First-principles data

compound  case  functional  remark  segregation energy from its most stable form, off the lattice sites beside an empty Co site, in bulk CoSi2 (negative if bound) (most stable site) [eV]
Ti substituting for Co at the coincidence interface of Si-terminated CoSi2(111) with Si-terminated 3C-SiC(111)  one solute atom per 1.10 nm², matched at 9:13 surface cells, rotated by 13.9°, SiC strained by 1.5% and 1.5%  PBEsol  not checked against measurements; an idealized interface, with no sites tried inside the SiC; may depend strongly on the coverage; the solute relaxes over 1 Å off that site  -0.70
Ti substituting for Co at the coincidence interface of Si-terminated CoSi2(111) with Ti(0001)  one solute atom per 0.86 nm², matched at 7:12 surface cells, rotated by 10.9°, Ti strained by -2.2% and -2.2%  r²SCAN  not checked against measurements; an idealized interface, with no sites tried inside the Ti; the partner has distorted; holds only for this coverage, and its sign changes in a wider cell; the host has moments that may be an artifact; the interface was relaxed in a higher electronic state; the solute relaxes over 1 Å off that site  0.13
Ti substituting for Co at the Σ3 (112)[1-10] symmetric tilt grain boundary in fluorite CoSi2  one solute atom per 1.04 nm²  PBEsol  not checked against measurements  -0.52